compound & symmetry & theory & bulk elastic modulus [GPa] \\
\hline
PdPtBi2 & P-3m1 & DFT (r2SCAN) & 107 \\